Compound	Case	Theory	Remark	Change in vacuum level on surface modification, aligned to the potential in the slab interior [eV]
originally adsorbate-free amorphous HfO2 following an uptake of 7.5 HF per nm²	1.20 nm² cell	rev-vdW-DF2//r2SCAN+rVV10	a rebuilt layer, which a real surface needn't reach; one patch of a glass that a learned potential made	0.33